Simulation summary

Q: What does r²SCAN give for Ca$_{2}$Sc$_{2}$CBi$_{2}$ [I4/mmm]?
A: The field gradient Vzz (Ca) is -2.62 ×10²¹ V/m², the field gradient's asymmetry (Ca) is 0.00, the quadrupole coupling size (Ca) is 2.59 MHz, the highest NQR line (Ca) is 0.554 MHz, the field gradient Vzz (Sc) is -11.9 ×10²¹ V/m² and the field gradient's asymmetry (Sc) is 0.06.

Q: What does r2SCAN+rVV10 give for Cs2LiIrCl6 [P-3m1]?
A: The field gradient Vzz (Cs) is 4.60 ×10²¹ V/m², the field gradient's asymmetry (Cs) is 0.00, the quadrupole coupling size (Cs) is 0.381 MHz, the highest NQR line (Cs) is 0.082 MHz, the field gradient Vzz (Li) is 0.022 ×10²¹ V/m² and the field gradient's asymmetry (Li) is 0.00.

Q: What does r²SCAN give for Sc$_{7}$InS$_{5}$ [Cmcm]?
A: The field gradient Vzz (In) is 8.25 ×10²¹ V/m², the field gradient's asymmetry (In) is 0.04, the quadrupole coupling size (In) is 154 MHz and the highest NQR line (In) is 25.7 MHz.

Task: estimate the r²SCAN result for TaNbP$_{2}$ [Imm2].
Answer: field gradient Vzz (Ta) -3.02 ×10²¹ V/m², field gradient's asymmetry (Ta) 0.23, quadrupole coupling size (Ta) 231 MHz, highest NQR line (Ta) 49.3 MHz, field gradient Vzz (Nb) -1.92 ×10²¹ V/m² and field gradient's asymmetry (Nb) 0.28

Task: estimate the r²SCAN result for Y$_{3}$Ir$_{3}$Ga [Cmcm].
Answer: field gradient Vzz (Ga) 14.1 ×10²¹ V/m², field gradient's asymmetry (Ga) 0.37, quadrupole coupling size (Ga) 58.3 MHz and highest NQR line (Ga) 29.8 MHz

Q: What does r²SCAN give for Rb$_{2}$K$_{3}$OsO$_{6}$ [C2/m]?
A: The field gradient Vzz (Rb) is 10.5 ×10²¹ V/m², the field gradient's asymmetry (Rb) is 0.15, the quadrupole coupling size (Rb) is 33.8 MHz and the highest NQR line (Rb) is 17.0 MHz.

Q: What does r²SCAN give for Ga$_{2}$SiO$_{4}$F$_{2}$ [Pnma]?
A: The field gradient Vzz (Ga) is -0.96 ×10²¹ V/m², the field gradient's asymmetry (Ga) is 0.66, the quadrupole coupling size (Ga) is 3.98 MHz, the highest NQR line (Ga) is 2.13 MHz, the field gradient Vzz (Si) is 0.62 ×10²¹ V/m² and the field gradient's asymmetry (Si) is 0.46.

Task: estimate the r2SCAN+rVV10 result for caesium silver bismuth bromide [Fm-3m].
Answer: field gradient Vzz (Cs) 0.00 ×10²¹ V/m², field gradient Vzz (Ag) 0.00 ×10²¹ V/m², field gradient Vzz (Bi) 0.00 ×10²¹ V/m², field gradient Vzz (Br) 27.4 ×10²¹ V/m², field gradient's asymmetry (Br) 0.00 and quadrupole coupling size (Br) 204 MHz

Task: estimate the r2SCAN+rVV10 result for La$_{5}$Sn$_{2}$Sb$_{2}$ [Cmce].
Answer: field gradient Vzz (Sn) 13.7 ×10²¹ V/m², field gradient's asymmetry (Sn) 0.15, field gradient Vzz (Sb) 4.71 ×10²¹ V/m², field gradient's asymmetry (Sb) 0.97, quadrupole coupling size (Sb) 61.9 MHz and highest NQR line (Sb) 16.4 MHz

Q: What does r²SCAN give for Am(CN$_{2}$)Cl [P2$_{1}$/m]?
A: The field gradient Vzz (C) is -4.07 ×10²¹ V/m², the field gradient's asymmetry (C) is 0.23, the field gradient Vzz (Cl) is 2.75 ×10²¹ V/m², the field gradient's asymmetry (Cl) is 0.93, the quadrupole coupling size (Cl) is 5.43 MHz and the highest NQR line (Cl) is 3.08 MHz.

Task: estimate the r²SCAN result for MgPt$_{7}$Ge$_{2}$Bi$_{2}$ [I4/mmm].
Answer: field gradient Vzz (Mg) -0.28 ×10²¹ V/m², field gradient's asymmetry (Mg) 0.00, quadrupole coupling size (Mg) 1.33 MHz, highest NQR line (Mg) 0.400 MHz, field gradient Vzz (Ge) -9.36 ×10²¹ V/m² and field gradient's asymmetry (Ge) 0.00

Task: estimate the r²SCAN result for CaMg$_{3}$Rh$_{2}$ [P6/mmm].
Answer: field gradient Vzz (Rh) -6.85 ×10²¹ V/m² and field gradient's asymmetry (Rh) 0.72